{"formula": "Sr₄IrAu intermetallic", "sg": "#123", "xc": "PBEsol", "remark": "without LO-TO splitting", "highest zone-center phonon frequency [cm⁻¹]": 152}
{"formula": "Nb₅VW₄ intermetallic", "sg": "#123", "xc": "PBEsol", "remark": "without LO-TO splitting", "highest zone-center phonon frequency [cm⁻¹]": 260}